gaseous Mo(EtCp)(CO)2(NO)⁺, doublet, cation of: dicarbonyl(ethylcyclopentadienyl)(nitrosyl)molybdenum by ωB97X-D3(BJ) => smallest C-Mo-N angle 91 degrees, largest C-Mo-N angle 93 degrees, EtCp-Mo-N angle 125 degrees